Simulation summary

cubic antiperovskite Ba3SbN (space group Pm-3m) by r2SCAN+rVV10 → density 5.53 g/cm³, cohesive energy 3.92 eV/atom, states at Fermi level 0.028 per eV per atom
Li9Cu4Cl7 (space group P4/mmm) by optB86b-vdW → formation energy -1.35 eV/atom
LaAlH6 (space group R-3m) by r2SCAN+rVV10 → formation energy -0.44 eV/atom
Sc2Ni2Sn (space group P4/mbm) by r2SCAN+rVV10, from the optical spectrum → plasma energy of the free electrons 4.32 eV
YAc3Sb2 (space group P-4m2) by PBEsol → calculated band gap 0.00 eV
tetragonal FeS by r²SCAN (remark: or more) → hole mass in the heaviest direction 50 mₑ
LaNi2RuB2 (space group Cccm) by PBEsol → resistivity at 300 K of a square wire 8 nm wide 39.8 μΩ cm
Ni4Ge3P9 (space group R3) by r²SCAN → root-mean-square Fermi velocity 2.43 10⁵ m/s